Simulation summary

1. O vacancy near the a-Al2O3/SnO(001) interface, 1.5 Å into the amorphous Al2O3 from interface 2, at a site bonded to 3 Al: HISS (remark: one site in one model; one charge is only metastable; the same calculation in HSE06 missed its lab check) thermodynamic charge-state transition energy (+1/0) from the valence band top of SnO -0.28 eV